{"formula": "IrNiSi4", "sg": "R-3m", "xc": "PBEsol", "lowest Γ-point phonon frequency excluding acoustic modes (imaginary reported as negative) [cm-1]": 80.96, "ab-plane electron-phonon resistivity at 300 K [μΩ cm]": 15.56, "300 K lattice-scattering resistivity along c [μΩ cm]": 18.83, "electron-phonon mass enhancement parameter λ": 0.376, "electron mean free path (EMFP) at 300 K [nm]": 11.05}
{"formula": "MgHg3TeSe3", "sg": "Cm", "xc": "r²SCAN", "lowest Γ-point phonon frequency excluding acoustic modes (imaginary reported as negative) [cm-1]": 18.49}